Simulation summary

Cu [Fm-3m], cleavage through a sheet of P on Cu sites in the (100) plane, 3.92 P per nm² or 1 per 4 primitive cells of the plane, neutral cell, cut between atomic planes 1.79 Å apart by DFT-r2SCAN (remark: not checked against measurements) => relaxed work of separation (both faces together) 2.94 J/m²
hexagonal hafnium [P6<sub>3</sub>/mmc, no. 194], (10-10) cleavage, cut across the 1.84 Å interlayer gap by RPBE on rescaled r²SCAN geometries (remark: not checked against measurements; may be of another magnetic state) => relaxed work of separation (both faces together, in the 1×1 cell) 3.51 J/m², rigid work of separation (both faces together, unrelaxed) 3.56 J/m², peak traction (in rigid separation, estimated at r2SCAN's peak opening) 18.1 GPa